HSE06@PBE gives MgSe₂TeZn₂ (Cmc2₁, orthorhombic) a calculated band gap of 1.94 eV.

HSE06 hybrid DFT predicts that Ta4Nb3C7 (R-3m) has a formation energy of -0.73 eV per atom.

HSE06 hybrid DFT predicts that AgAl₂Cu₄Ni (R3m, rhombohedral) has a calculated band gap of 0.00 eV.

HSE06 hybrid DFT predicts that P substituting for Se (site 1 of 2) in La5AlSe8 (I-4) (1 in 16) has a calculated widest gap near the Fermi level of 0.404 eV and a calculated gap between filled and empty levels of 0.000 eV.

r²SCAN+D3(BJ) gives AlSb(001) surface (P4₂/mnm, tetragonal) (thickness t = 10.9 Å) a calculated smallest direct gap of 1.393 eV. In the lab, bulk AlSb (F-43m) shows a smallest direct gap of 2.27 eV (300 K).

DFT-LDA predicts that a neutral missing Zn atom in AuY₃Zn₂ (P4/mmm, tetragonal) (supercell of 24 atoms) has a density of states within about 0.4 eV of the Fermi level of 0.855 states/eV per atom.

r2SCAN meta-GGA predicts that AuCuInPt(100) surface (I4̄m2, tetragonal) (thickness t = 6.0 Å) has a surface energy of 1.27 J/m².

r²SCAN+SOC predicts that a neutral missing Zn atom (next to 2 Pd and 10 Zn) in PdZn₅ (P6̄2m, hexagonal) (supercell of 36 atoms) has a density of states within about 0.4 eV of the Fermi level of 0.263 states/eV per atom.

TM gives a Sn dopant on a Ga site (site 2 of 2) in Ga₂Ir₄MgSc (P4/mmm, tetragonal) (x_Sn = 25%) a density of states within about 0.4 eV of the Fermi level of 0.161 states/eV per atom.

r2SCAN meta-GGA gives a Se dopant on an O site (site 3 of 3) in La₃O₃Sn (P1̄, triclinic) (site fraction 1/12) (remark: doubtful) a density of states within about 0.4 eV of the Fermi level of 0.213 states/eV per atom.

r2SCAN meta-GGA predicts that Mo₅Ta₄Ti (P4/mmm, tetragonal) has a volume of 16.5 Å³ per atom.

DFT (PBEsol) gives AgCu₃In₄Mg₄Zr₄ (P4̄3m, cubic) (remark: doubtful) a density of states within about 0.4 eV of the Fermi level of 0.538 states/eV per atom.

r2SCAN meta-GGA predicts that a Re dopant on a Mo site in Cr3Si-type AlMo₃ (site fraction 1/24) has a density of states within about 0.4 eV of the Fermi level of 0.441 states/eV per atom.

r²SCAN+rVV10 predicts that an Au dopant on a Co site in CoO₂Pt (R3̄m, rhombohedral) (site fraction 1/7) has a substitution energy of 6.17 eV.

r²SCAN+rVV10 gives MoO₂Sc(112̄0) surface (R3̄m, rhombohedral) (thickness t = 7.6 Å) a density of states within about 0.2 eV of the Fermi level of 0.289 states/eV per atom.

DFT-LDA gives a Mg dopant on a Fe site in FeRbS₂ (Immm, orthorhombic) (site fraction 1/8) a calculated widest gap near the Fermi level of 0.260 eV and a calculated gap between filled and empty levels of 0.000 eV.

r2SCAN meta-GGA gives a W dopant on a Co site in L21 AlCo₂Fe (site fraction 1/16) a density of states within about 0.4 eV of the Fermi level of 0.385 states/eV per atom, a spin polarisation near the Fermi level of -5.13 %, a net spin moment of the cell of 37.45 μB and a largest spin moment on one atom of 2.992 μB.

r²SCAN+D3(BJ) predicts that a neutral missing Sn atom (next to 6 Se) in SSe₅Sn₂Zr (Cm, monoclinic) (27-atom supercell, elemental reference states) (remark: doubtful: the cell, or its vacuum, may be too small for this result) has a formation energy of 3.72 eV.

DFT (PBEsol) predicts that CdPb₄S₃Se₂(112̄0) surface (R3m, rhombohedral) (thickness t = 8.3 Å) has an ionization energy of 4.81 eV.

r2SCAN meta-GGA gives Ir substituting for Sn in rock-salt SnTe (Fm-3m) (1 in 16) a lattice constant a of 6.306 Å, a mean distance from the doped site to its 6 nearest neighbours of 2.778 Å and a change in volume per atom of -3.010 %.

DFT (PBEsol) gives Na2CdBr2Cl2 (Cmmm) a density of 3.514 g/cm³, a mean distance to the nearest neighbour of 2.731 Å, a lattice constant a of 7.850 Å, a lattice constant b of 11.88 Å, a lattice constant c of 3.942 Å and a mean distance from Br to its 4 nearest neighbours of 2.865 Å.

HSE06 hybrid DFT predicts that HgTe₃Zn₂(010) surface (Cc, monoclinic) (thickness t = 19.8 Å) has a calculated smallest direct gap of 1.676 eV.

r²SCAN+rVV10+SOC predicts that the (010) surface of Rb2CaBr4 (C2/m) (10.8 Å film) (remark: doubtful: it includes the strain energy of another functional's geometry) has a surface energy of 0.35 J/m².

HSE06 hybrid DFT gives FeMoV₂ (Fm3̄m, cubic) a density of states within about 0.2 eV of the Fermi level of 0.243 states/eV per atom.